DFT results

Q: What does transition-state theory on HSE06-D3(BJ)//r2SCAN+rVV10 give for dimethylbis(methylcyclopentadienyl)hafnium adsorbed on a full inhibitor layer of acetic acid (bound by AcOH + OH* → C2H3O2* + H2O; 3.4 per nm²), less one molecule per cell, on a-SiO₂ with an OH site density of 4.1 sites/nm² (1.45 nm² cell, gas at 10 Pa) (remark: not checked against measurements; one patch of a glass that a learned potential made; the slab has a lower form; with estimated vibrations)?
A: The log10 of the equilibrium fractional coverage by the intact molecule at 250 °C, ignoring reactions is -7.2.

Q: What does rev-vdW-DF2 give for decomposition of adsorbed AlH(CH₃)₂Cl to adsorbed AlH(CH₃)Cl and adsorbed CH₃ on Al/Ir-terminated IrAl(110) (remark: this method missed its lab check; a bond is so stretched that an adsorbate may be little more than its pieces; the barrier may be far too high, as the path may not begin at the reactant's lowest pose; no saddle, as the path falls straight to the products)?
A: The forward barrier on the proposed reaction coordinate, measured from the adsorbed reactant is 0.20 eV.

Task: estimate the r2SCAN+rVV10 result for a freestanding (101)-oriented ZrO₂ thin film 8 cation layers thick, cut from the ferroelectric orthorhombic Pca2_1 phase (polar axis c, with 3 H2O taken up on each face per 37 Å² cell) (remark: not checked against measurements).
Answer: polymorph energy of the bulk from which the slab was cut, measured from the monoclinic (P21/c) bulk 34.8 meV per cation

Q: What does rev-vdW-DF2 give for the reaction NiCp(NO)* → Ni(Cp)* + NO* on Si-terminated NiSi2(111) (remark: this method missed its lab check)?
A: The activation energy (E_a) relative to the adsorbed reactant state is 0.45 eV and the TS energy vs. gas-phase reactant is -1.09 eV.

Task: estimate the hybrid DFT (HSE06) result for a vacant N site near the interface of SiO₂ on Si₃N₄ (3.1 Å into the amorphous Si3N4 from interface 1, at a site bonded to 3 Si) (remark: one site in one model; this method missed its lab check).
Answer: disproportionation energy U_eff for 2 D^q → D^(q+1) + D^(q−1), q = +2 -0.34 eV, disproportionation energy U_eff for 2 D^q → D^(q+1) + D^(q−1), q = +1 1.68 eV and disproportionation energy U_eff for 2 D^q → D^(q+1) + D^(q−1), q = 0 0.73 eV

Q: What does rev-vdW-DF2 give for Al(C₂H₅)₃ adspecies on the Al termination of RuAl(100) (remark: this method missed its lab check on binding energies)?
A: The harmonic-oscillator adsorption free energy at 10 Pa, 200 °C is -0.17 eV, the harmonic-oscillator adsorption free energy at 10 Pa, 300 °C is 0.14 eV and the harmonic-oscillator adsorption free energy at 10 Pa, 400 °C is 0.44 eV.

Task: estimate the r2SCAN + transition-state theory with a kT/h prefactor result for a Ge dangling bond (backed by three Ge) near the interface of GeO2 on Ge(001) (1.5 Å into the Ge from interface 2, total charge 0, reaction: Ge-H → bare Ge + H in a nearby bond) (remark: one path at one site in one model; may include a change elsewhere in the stack; more than one step, with one saddle converged; not checked against measurements).
Answer: lg(k_f/s⁻¹), ZPE-corrected, at 125 °C -7.3 and lg(k_f/s⁻¹), ZPE-corrected, at 400 °C 1.2

Task: estimate the PBEsol at r2SCAN's lattice result for a H–La defect pair (Hᵢ–La_{Al}) in alpha-alumina in R3̄c, No. 167 (charge +1, C1 symmetry, local vibrational mode: the 2nd highest of 2, a bend or wag of H across its bond to O).
Answer: harm. freq. 1217 cm^-1

Task: estimate the ωB97M-V//ωB97X-D3(BJ) result for the gas-phase dissociation MoO2Cl2(NMe3)⁺ (in loosely held pieces) → MoOCl2(NMe3)⁺ + O (remark: not checked against measurements).
Answer: dissociation energy (T = 0 K) 4.19 eV

Q: What does PBE0-D3(BJ)//ωB97X-D3(BJ) give for gas-phase LaO homolysis to La and O (remark: not checked against measurements; includes a large, rough spin-orbit shift; an atom's spin-orbit lowering may be too small)?
A: The BDE(0 K) is 7.67 eV.

Q: What does ωB97M-V/C-PCM//B3LYP-D4 give for the aqueous cleavage of the Ga-O bond of Ga(OH)F(H2O)-OGa(OH)2(H2O) (a cluster model of Ga2O3) by HF with H3O⁺ (3 further explicit waters, etchant at 1 mol/L, its parts already together, a path on which the metal first binds the new group) (remark: this method missed its lab check; the change with temperature is unreliable; the metal has fewer neighbors than in many solids, so may react far more easily than its film; the metal may hold too few waters; ωB97M-V's barriers on metals are below measured ones; forms with a further bridge, which can be much lower, were left out)?
A: The log10(k_Eyring/s⁻¹) per bond at 80 °C with 1 mol/L pre-associated etchant is 1.9.

Q: What does scalar-relativistic CCSD(T) give for an isolated pair of neutral Br and Y atoms (lowest electronic state found, classical scattering by the repulsive part of the potential, by centre-of-mass energy) (remark: not checked against measurements; less sure, as one determinant describes the pair poorly)?
A: The transport cross section at 100 eV is 4.96 Å², the transport cross section at 300 eV is 2.97 Å², the transport cross section at 1000 eV is 1.53 Å² and the transport cross section at 3000 eV is 0.809 Å².

Q: What does HSE06 on r2SCAN geometries give for an O atom (bonded to 1 In, 1 Ga and 1 Zn at 1.82 to 2.13 Å) in In-Ga-Zn oxide (amorphous, 2:1:2 metal atomic ratio) (defect-free, quenched sample 2) (remark: such values missed their lab check; a learned potential made the glass)?
A: The NQCC C_Q for ¹⁷O is 5.37 MHz.

Task: estimate the scalar-relativistic r2SCAN result for an isolated Ne⁰–V⁰ atom pair (lowest electronic state found, the interaction energy over the bare nuclei's repulsion) (remark: not checked against measurements).
Answer: screening function χ at an internuclear separation of 0.4 Å 0.121, screening function χ at an internuclear separation of 0.45 Å 0.0969, screening function χ at an internuclear separation of 0.5 Å 0.0773 and screening function χ at an internuclear separation of 0.6 Å 0.0505

Task: estimate the DFT (r2SCAN) result for BN in F-43m (in shear on (111) along [1-10], other stresses relaxed) (remark: this method missed its lab check).
Answer: ideal shear strength τ_max (first peak of true stress vs. strain) 75.5 GPa and theoretical shear strength normalised by the shear modulus 0.209

Q: What does r2SCAN on r2SCAN+rVV10 geometries give for reacted acetone (inserted into a surface Si-Si bond) on Cl-terminated Si(100)-(2×1) (one Cl per dimer atom) (coverage 0.85 per nm²) (remark: other products may be lower)?
A: The adsorbate-induced vacuum level shift relative to the adsorbate-free surface is -0.45 eV.

Task: estimate the DFT (r2SCAN) result for an O atom (bonded to 1 Ga and 3 Zn; 3.23 Å from the defect) at an O vacancy (charge 0; the missing O was bonded to 2 In and 2 Zn; nearest metals In at 1.4 Å, Zn at 2.0 Å, Zn at 2.0 Å, Zn at 3.3 Å and Ga at 3.3 Å) in amorphous InGaZnO4 (cooled at 270 K/ps) (remark: such values missed their lab check; a learned potential made the glass; the structure isn't a minimum in HSE06; includes a lasting rearrangement of the glass).
Answer: NQCC C_Q for ¹⁷O -3.29 MHz and asymmetry parameter η of the electric field gradient tensor 0.42

Q: What does ωB97M-V//PBE0-D3(BJ) give for the gas-phase reaction MoCl(OH)4 → MoCl(OH)3 + OH (remark: not checked against measurements)?
A: The DH_298 (bond dissociation enthalpy) is 299.1 kJ mol⁻¹, the Gibbs energy change on reaction at 298 K and 1 bar is 253 kJ mol⁻¹, the Gibbs energy change on reaction at 500 K and 1 bar is 221 kJ mol⁻¹ and the Gibbs energy change on reaction at 700 K and 1 bar is 190 kJ mol⁻¹.

Q: What does dielectric-dependent range-separated hybrid r2SCAN give for Ge on S's site in free-standing monolayer 2H-WS2 (remark: such values missed their lab check)?
A: The trap level E_t − E_v (+1/0) is 0.36 eV, the trap depth E_c − E_t (+1/0) is 2.57 eV, the CTL (+1/0) w.r.t. vacuum is -6.07 eV, the trap level E_t − E_v (0/−1) is 1.62 eV, the trap depth E_c − E_t (0/−1) is 1.31 eV and the CTL (0/-1) w.r.t. vacuum is -4.82 eV.

Q: What does RPBE//rev-vdW-DF2 give for the reaction Ni(acac)2* + H* → Ni(acac)* + Hacac* on Ni/Si-terminated NiSi(111) (Hacac: acetylacetone (enol), acac: acetylacetonate) (remark: an adsorbed state has a lower form, perhaps behind a barrier; only an estimate, as no saddle converged)?
A: The activation energy relative to the separately adsorbed reactants is 0.70 eV.

Q: What does r2SCAN+rVV10 give for monoclinic (P21/c) Hf0.5Zr0.5O2 with Ti on 6.25% of the cation sites (clamped to the polar phase's (111) plane at 0% biaxial strain, in its own lowest orientation, one quasi-random Hf15Zr15Ti2O64 cell) (remark: the monoclinic phase is strongly distorted)?
A: The volumetric mass density is 7.663 g/cc and the effective frequency of the polar lattice vibrations is 286 cm^-1.

Q: What does transition-state theory on optB88-vdW//r2SCAN+rVV10 give for the reaction Ru(dmbd)(CO)3 → Ru(dmbd)(CO)2* + CO (Ru(dmbd)(CO)3 = tricarbonyl(2,3-dimethylbutadiene)ruthenium) at a full inhibitor layer of butanal (bound by butanal → C4H8O*; 0.9 per nm²) on a-Si₃N₄ surface bearing 4.3 NH₂ groups and 4.3 NH groups per nm² (1.16 nm² cell, gas at 10 Pa) (remark: not checked against measurements; a spectator ligand has slipped on or left its metal; from a constrained structure, not a true saddle; its edge-sharing tetrahedra may be unusually reactive; one patch of a glass that a learned potential made; the constraint may raise the top; the slab has a lower form; the true top may be higher; with estimated vibrations)?
A: The log10 of the site-normalised net rate (s⁻¹) at 150 °C, parallel reactions not considered is -12.5, the log10 of the site-normalised net rate (s⁻¹) at 250 °C, parallel reactions not considered is -10.1 and the log10 of the site-normalised net rate (s⁻¹) at 350 °C, parallel reactions not considered is -8.4.

Q: What does HSE06 on r2SCAN geometries give for a Zn atom (with a share of the trapped electrons; neighbours O at 1.92 and 1.97 Å; nearest metal Zn at 2.39 Å; 1.49 Å from the defect) at an O vacancy (charge 0; the missing O was bonded to 4 Zn; nearest metals Zn at 1.5 Å, Zn at 1.8 Å, Zn at 1.9 Å, Zn at 2.8 Å and Zn at 3.3 Å) in In-Ga-Zn oxide (amorphous, 1:1:4 metal atomic ratio) (remark: such values missed their lab check; a learned potential made the glass)?
A: The ⁶⁷Zn NMR quadrupolar coupling parameter C_Q is 38.2 MHz and the asymmetry parameter η of the electric field gradient tensor is 0.66.

Task: estimate the rev-vdW-DF2 result for SiFI* dissociation to SiF* + I* over the hexagonal MoSi₂(101̄1) surface with Si termination (remark: not checked against measurements; the surface itself rearranges).
Answer: ΔE_rxn (species adsorbed separately) -0.51 eV

Q: What does r2SCAN-D4/SMD//B3LYP-D4 give for the bond-breaking attack of HF with H₃O⁺ on the Si–Si bond of the Si model cluster Si(SiH₃)₂(OH)-SiH₃ in water (3 further explicit waters, etchant at 1 mol/L, its parts already together, associative path) (remark: this method missed its lab check; a structure keeps a stray imaginary mode)?
A: The ΔG(separated reactants → product complex) at 25 °C is -71.7 kJ mol⁻¹.

Task: estimate the RPBE//rev-vdW-DF2 result for the reaction 11 AlH3(N(CH3)3)(g) + RuF5(g) → RuAl6(s) + 5 AlF(g) + 11 N(CH3)3(g) + 33/2 H2(g) (remark: this method missed its lab check, putting depositions too far uphill).
Answer: ZPE-uncorrected reaction energy (electronic energies only) -8.36 eV, free energy change of the reaction at 200 °C, 1 bar of each gas -21.40 eV, free energy change of the reaction at 300 °C, 1 bar of each gas -23.93 eV and free energy change of the reaction at 400 °C, 1 bar of each gas -26.47 eV

Task: estimate the optB88-vdW on rev-vdW-DF2 geometries result for an ordered monolayer of the carboxylic acid C9H18O2 (R-COOH → RCOO* + ½ H2, R = octyl) on bare Cu(111) (3.64 molecules per nm², 1 per cell) (remark: not checked against measurements; noisy by about 0.05 eV).
Answer: work function Φ of the uncoated substrate 5.08 eV

Q: What does RPBE//rev-vdW-DF2 give for the bond-breaking step MoOI₃* → MoOI₂* + I* on oxygen-precovered molybdenum (110), 8.0 O nm⁻² (1.12 nm² cell) (remark: the barrier may be too high, as the path starts above the reactants' lowest state; the saddle has no imaginary mode on a rigid slab; the layer rearranges into a higher form than its reference, and a lower one may exist)?
A: The transition-state energy relative to that on the clean surface, both referenced to the gas phase is 3.13 eV.

Task: estimate the r2SCAN+rVV10 result for anatase TiO2 with 1 Sc for Ti and 1 V for Ti in 8 formula units (lowest arrangement found, stress-free, space group P-42m) (remark: not checked against measurements).
Answer: average Ti bond length 1.946 Å, smallest nearest-neighbor distance around Ti 1.915 Å, ECN of Ti 6, maximum displacement d_max of Ti from its ideal site 0.03 Å, average Sc bond length 2.063 Å and smallest nearest-neighbor distance around Sc 2.057 Å

Task: estimate the PBE0-D3(BJ)//ωB97M-V result for the gas-phase reaction Cu(thd)2 + HF → CuF(thd) + Hthd (thd: 2,2,6,6-tetramethyl-3,5-heptanedionato) (remark: not checked against measurements; the saddle lies below the separated products; the barrier from the reactants' complex may be much higher).
Answer: ΔH‡ (298 K), one step, relative to separated reactants 5.5 kJ mol⁻¹

Q: What does r2SCAN-D4//ωB97X-D3(BJ) give for the gas-phase electron-impact dissociative ionization Si(SiH₃)Cl + e⁻ → Cl⁺ + Si(SiH₃) + 2e⁻ (remark: not checked against measurements)?
A: The 0 K thermochemical threshold energy is 17.31 eV.

Task: estimate the scalar-relativistic MP2 result for an isolated pair of neutral O and Sn atoms (lowest electronic state found, head-on collision, by centre-of-mass energy) (remark: not checked against measurements).
Answer: r_min at 1000 eV 0.4674 Å and r_min at 3000 eV 0.3015 Å